Computed values

formula, method, minimum Rh-Rh bond length between adsorbate and surface [Å], closest C(ads)–Rh(surf) contact [Å], internal Rh-C bond length of the adsorbate [Å], longest C–O bond in the adsorbed species [Å], internal Rh-O bond length of the adsorbate [Å]
Rh(CO)2 adsorbate on Rh(111), rev-vdW-DF2, 2.52, 2.01, 1.92, 1.24, 2.17